Formula; Space group; Method; Result; measured
CaSiO3; P21/c; Boltzmann equation in r²SCAN; "share of the lattice thermal conductivity that is tunnelling between modes at 300 K by the Boltzmann equation in r2SCAN 32.32 %; ratio of the lattice thermal conductivity in r2SCAN at 300 K in the best direction to that in the worst 1.3; lattice thermal conductivity in r2SCAN at 300 K in the worst direction 1.75 W/(m K); mean width of the phonons, as a share of their frequency, in r2SCAN at 300 K 2.7 %; mean lattice thermal conductivity at 300 K by the Boltzmann equation in r2SCAN 2.05 W/(m K)"; CaSiO3 (wollastonite, P-1): thermal conductivity 4.03 W/(m K) (polycrystal, 298 K, mineral aggregate, average over orientations)
Ga2BaSiS6; P1; Boltzmann equation in r²SCAN; "share of the lattice thermal conductivity that is tunnelling between modes at 300 K by the Boltzmann equation in r2SCAN 10.01 %; ratio of the best direction's lattice thermal conductivity to the worst's at 300 K by the Boltzmann equation in r2SCAN 1.16; lattice thermal conductivity in its worst direction at 300 K by the Boltzmann equation in r2SCAN 1.02 W/(m K); mean width of the phonons, as a share of their frequency, at 300 K by the Boltzmann equation in r2SCAN 2.22 %; mean lattice thermal conductivity at 300 K by the Boltzmann equation in r2SCAN 1.08 W/(m K); mean lattice thermal conductivity in r2SCAN at 300 K in grains of 20 nm 0.622 W/(m K)"; -
Zn3LiKO4; Cm; Boltzmann equation in r²SCAN; "share of the lattice thermal conductivity that is tunnelling between modes at 300 K by the Boltzmann equation in r2SCAN 7.89 %; ratio of the best direction's lattice thermal conductivity to the worst's at 300 K by the Boltzmann equation in r2SCAN 1.82; lattice thermal conductivity in its worst direction at 300 K by the Boltzmann equation in r2SCAN 2.73 W/(m K); mean width of the phonons, as a share of their frequency, at 300 K by the Boltzmann equation in r2SCAN 3.12 %; mean lattice thermal conductivity in r2SCAN at 300 K 3.71 W/(m K)"; -
orthorhombic MgGeN2; -; Boltzmann equation in r²SCAN; "share of the lattice thermal conductivity that is tunnelling between modes at 300 K by the Boltzmann equation in r2SCAN 0.40 %; ratio of the lattice thermal conductivity in r2SCAN at 300 K in the best direction to that in the worst 1.08; lattice thermal conductivity in r2SCAN at 300 K in the worst direction 62.58 W/(m K); mean width of the phonons, as a share of their frequency, in r2SCAN at 300 K 0.4 %; mean lattice thermal conductivity at 300 K by the Boltzmann equation in r2SCAN 65.40 W/(m K)"; -